Calculated properties

We ran DFT-PBEsol on amorphous Ru45Al30C25 (melt-quenched) (remark: some light atoms bonded to each other; a learned potential made the glass) and found that its C-to-closest-C separation (typ.) is 2.89 angstrom, its typical d(C–nearest Al) is 2.23 angstrom, its typical d(C–nearest Ru) is 2.00 angstrom, its Al-to-closest-Al separation (typ.) is 2.73 angstrom, its typical d(Al–nearest Ru) is 2.49 angstrom and its Ru-to-closest-Ru separation (typ.) is 2.70 angstrom.